Computed values

* amorphous InGaZnO4 of low density (4.75 g/cm³), O atom (bonded to 2 In and 1 Ga; 3.26 Å from the defect) at an O vacancy holding one H (charge -1; as H on metal; the missing O was bonded to 3 In; nearest metals In at 1.6 Å, In at 1.9 Å, In at 2.1 Å, Zn at 3.0 Å and Zn at 3.3 Å): LAK on r²SCAN geometries (remark: such values missed their lab check; a learned potential made the glass; it may ionize in a larger cell; metals trap two of the electrons, and in HSE06 such forms are almost never as stable as charge +1) ¹⁷O quadrupolar coupling constant C_Q 2.67 MHz